Simulation summary

one Na atom on free-standing monolayer 1H-MoSe2 with a vacancy of one Mo and three of its Se neighbours (cut from the upper face); HSE06+rVV10 on r2SCAN+rVV10 geometries (remark: not checked against measurements); barrier to pass through the sheet from where it lands (from above) 1.02 eV; barrier to pass through the sheet from where it lands (from below) 0.99 eV
ZrO2:Sc (Pca2₁, 6.25% cation-site substitution, 1.56% of O sites vacant for charge balance), (111) film at -3% biaxial strain, one quasi-random Zr30Sc2O63 cell; r2SCAN+rVV10 (remark: not checked against measurements); mean static permittivity (at fixed strain) 24.1; static permittivity normal to the film (at fixed strain) 24.8; mean optical permittivity 5.02; static permittivity along the long axis a (at fixed strain) 19.8; static permittivity along b (at fixed strain) 23.7; static permittivity along the polar axis c (at fixed strain) 28.6
a-GaZnO (Ga:Zn = 1:5), O atom (bonded to 1 Ga and 3 Zn at 1.88 to 2.11 Å), defect-free, quenched sample 1; LAK on r2SCAN geometries (remark: such values missed their lab check; a learned potential made the glass; the sign means little, as η is near 1); quadrupole coupling C_Q of ¹⁷O -2.74 MHz
an isolated pair of neutral Al and Ni atoms, lowest electronic state found, relative to the separate atoms; scalar-relativistic CCSD(T) (remark: not checked against measurements); interaction energy (1.2 Å apart) 18.89 eV; interaction energy (1.3 Å apart) 11.31 eV; interaction energy (1.4 Å apart) 6.548 eV; interaction energy (1.5 Å apart) 3.253 eV; interaction energy (1.6 Å apart) 1.162 eV; interaction energy (1.8 Å apart) -1.031 eV
bare amorphous InGaZnO4, reaction AlMe2* → AlMe* + Me* (further dissociation; following AlMe3 → AlMe2* + Me*; the grafted Al is bonded to two O of the surface), 1.16 nm² cell; transition-state theory on RPBE//r2SCAN+rVV10 (remark: not checked against measurements; one patch of a glass that a learned potential made); log10 of the rate constant of crossing the barrier in s⁻¹ (100 °C) 9.9; log10 of the rate constant of crossing the barrier in s⁻¹ (200 °C) 10.5; log10 of the rate constant of crossing the barrier in s⁻¹ (300 °C) 10.9; log10 of the rate constant of crossing the barrier in s⁻¹ (400 °C) 11.2
gaseous Ti(NH2)3⁻, singlet, anion of: triamidotitanium; ωB97X-D3(BJ) (remark: a ground state's spin is unsure; more diffuse functions might bind the anion more; the ion is at best metastable); Hirshfeld charge on the Ti atom 0.04 e; least positive Hirshfeld charge on one amido ligand -0.36 e; most positive Hirshfeld charge on one amido ligand -0.33 e
gas-phase reaction PdF2 → PdF + F; a collision-limit estimate on r2SCAN-D4//PBE0-D3(BJ) (remark: not checked against measurements; spin-orbit coupling is treated only roughly; a ground state's spin is unsure); log10 of an upper bound on the high-pressure rate constant in s⁻¹ (200 °C) -20.0; log10 of an upper bound on the high-pressure rate constant in s⁻¹ (300 °C) -13.6; log10 of an upper bound on the high-pressure rate constant in s⁻¹ (400 °C) -9.1
amorphous-phase Ga2O3, O atom (neighbours Ga at 1.88 Å (which has 4 O), Ga at 1.88 Å (4 O), Ga at 1.97 Å (4 O); 2.52 Å from the defect) at an O vacancy holding one H (charge +1; as H on metal; the missing O was bonded to 3 Ga; nearest metals Ga at 1.7 Å, Ga at 1.9 Å, Ga at 2.5 Å, Ga at 3.1 Å and Ga at 3.5 Å); r2SCAN ΔSCF (remark: not checked against measurements; a learned potential made the glass; without the cell's charged background, about 0.2 eV higher per unit of positive charge); core-level O 1s binding-energy shift (relative to its element's mean in the defect-free film) 0.24 eV
NH2/NH-terminated β-Si3N4(0001) (6.0 NH2 nm⁻², 6.0 NH nm⁻²), reaction N-Hf(NMe2)3* + NH3 + NH3 → N-Hf(NH2)(NMe2)2* + HNMe2 + NH3 (co-reactant's ligand exchange; following N-H* + Hf(NMe2)4 → N-Hf(NMe2)3* + HNMe2; the grafted Hf is bonded to one NH and one NH2 of the surface), 1.50 nm² cell; RPBE//r2SCAN+rVV10 (remark: r2SCAN+rVV10 missed its lab check on barriers); activation barrier (from the adsorbed state) 1.22 eV; transition-state energy (relative to the separated reactants) 0.87 eV; reverse barrier (from the adsorbed products) 0.60 eV; overall barrier (largest rise from any state to a later one, desorption included) 1.22 eV
rock-salt MgO, interstitial nitrogen atom (N_i), charge -1; PBEsol (remark: rough, as an atom is too loosely held to be harmonic); stretching force constant between N and O (the nearest O) 28.0 eV/Å²; stretching force constant between N and Mg (the 2 nearest Mg) 12.7 eV/Å²; stretching force constant between N and Mg (the 3rd nearest Mg) 6.6 eV/Å²; stretching force constant between N and Mg (the 4th nearest Mg) 2.5 eV/Å²
wurtzite BeO (P63mc), interstitial Ni, in the growth that favours it most, with chemical potentials relative to the elements of 0 eV for Ni; r2SCAN with HSE06 band edges (remark: a lower state may be missing; not checked against measurements); formation energy with Fermi level at valence band top (charge +1) 3.75 eV; formation energy with Fermi level at valence band top (charge 0) 8.75 eV; formation energy with Fermi level at valence band top (charge -1) 17.00 eV; formation energy with Fermi level at valence band top (charge -2) 25.38 eV; formation energy with Fermi level in mid gap 8.53 eV
wurtzite Al0.75Sc0.25N with silicon substituted on 6.25% of cation sites and a compensating cation-vacancy concentration of 2.08% of cation sites, (0001) film at +2% biaxial strain, one quasi-random Al32Sc12Si3N48 cell; LDA (remark: not checked against measurements); longitudinal sound speed along c at open circuit 8.58 km/s